DFT results

Ni1 O8 Ru2 Sr1 (C2/m)
functional: DFT-r2SCAN
antiferromagnetic ordering temperature: 176 K
magnetic transition temperature (MFA): 345 K
paramagnetic Curie temperature θ$_{p}$: -328 K
energy span of the magnon dispersion: 161 meV
maximum spin-wave velocity: 12 km s⁻¹
magnon velocity (minimum): 4.5 km s⁻¹

Ba3 Pt2 Zn3 (Cmcm)
functional: DFT-r2SCAN
heat of formation: -0.60 eV atom⁻¹

Ag1 Ca1 Sc1 Se3 (Cmcm)
functional: DFT-r2SCAN
density of states effective mass for electrons: 1.0 m₀
effective density of states for electrons at T = 300 K: 2.6e+19 per cm³
ΔE to next CB: 0.03 eV
effective mass of a hole (m*$_{h}$): 0.72 m₀
effective hole mass for density of states calculations: 1.1 m₀
effective DOS N$_{v}$ (T = 300 K): 2.7e+19 per cm³

Cu1 F6 Ti1 (I4/mmm)
functional: r²SCAN+U
n(Cu 3d) per atom summed over filled states: 9.0
occupied Cu 3d band center relative to the valence band maximum: -2.75 eV
n(Ti 3d) per atom summed over filled states: 1.7
occupied Ti 3d band center relative to the valence band maximum: -3.85 eV
n(F 2p) per atom summed over filled states: 5.6
occupied F 2p band center relative to the valence band maximum: -2.78 eV

Pt7InP2 (I4/mmm)
functional: DFT-r2SCAN
interband part of Im ε(ω) at a photon energy of 0.5 eV: 27
interband part of Im ε(ω) at a photon energy of 0.75 eV: 27
interband part of Im ε(ω) at a photon energy of 1 eV: 41
interband part of Im ε(ω) at a photon energy of 1.25 eV: 44
interband part of Im ε(ω) at a photon energy of 1.5 eV: 33
interband part of Im ε(ω) at a photon energy of 2 eV: 20

Ac3 N8 P2 Pa1 (P-3m1)
functional: r²SCAN shifted to the HSE06 gap
static index of refraction (electronic only): 2.48
optical dielectric constant: 6.14
n at 589 nm: 2.59
birefringence in the long-wavelength limit: 0.069
Δn(589 nm): 0.066
constringence: 17

Ag1 Pd1 Ti1 (I4mm)
functional: DFT-r2SCAN
mean Bader basin volume V$_{Bader}$ of Ti: 10.2 Å³
mean Bader basin volume V$_{Bader}$ of Pd: 19.2 Å³
mean Bader basin volume V$_{Bader}$ of Ag: 18.6 Å³

Cu3 K3 S7 Th2 (Cmcm)
functional: DFT-r2SCAN
heat of formation: -1.53 eV atom⁻¹

Ca2 Ge1 Ru2 Si1 (P4mm)
functional: DFT-r2SCAN
n(Ru 4d) per atom summed over filled states: 7.7
occupied Ru 4d band center relative to the Fermi level: -2.22 eV
n(Ge 4s) per atom summed over filled states: 1.5
occupied Ge 4s band center relative to the Fermi level: -8.97 eV
n(Ge 4p) per atom summed over filled states: 3.2
occupied Ge 4p band center relative to the Fermi level: -3.00 eV

Hg3 Mg1 Te4 (P-43m)
functional: r²SCAN+rVV10
density of states effective mass for electrons: 0.042 m₀
effective density of states for electrons at T = 300 K: 2.1e+17 per cm³
ΔE to next CB: 1.53 eV
effective mass of a hole (m*$_{h}$): 0.58 m₀
effective hole mass for density of states calculations: 1.7 m₀
effective DOS N$_{v}$ (T = 300 K): 5.6e+19 per cm³

LiPaSn2S5 (Cmc21)
functional: r²SCAN+rVV10
computed minimum vertical gap between the valence and conduction bands: 0.67 eV
computed band gap including spin-orbit coupling: 0.50 eV

La5 Sb4 Sn1 (I4/m)
functional: r²SCAN+rVV10
mean Bader basin volume V$_{Bader}$ of La: 24.8 Å³
mean Bader basin volume V$_{Bader}$ of Sn: 44.9 Å³
mean Bader basin volume V$_{Bader}$ of Sb: 44.9 Å³

Ir1 La5 Si2 (Pnma)
functional: DFT-r2SCAN
n(La 5d) per atom summed over filled states: 2.1
occupied La 5d band center relative to the Fermi level: -1.86 eV
n(La 4f) per atom summed over filled states: 0.2
occupied La 4f band center relative to the Fermi level: -1.62 eV
n(Ir 5d) per atom summed over filled states: 7.9
occupied Ir 5d band center relative to the Fermi level: -2.93 eV

Y3Ag4ScS8 (R-3m)
functional: r²SCAN+rVV10
heat of formation: -1.50 eV atom⁻¹

Cm$_{2}$Br$_{3}$ (C2/m)
functional: r²SCAN+rVV10
cell volume per atom: 30.6 Å³/atom

Au1 I6 Pu1 (P-1)
functional: r²SCAN+rVV10
m$_{e}$* at 3° from [110]: 0.29 m₀
electron effective mass at 18° from c*: 1.3 m₀
m$_{e}$* at 23° from [1−11]: 26 m₀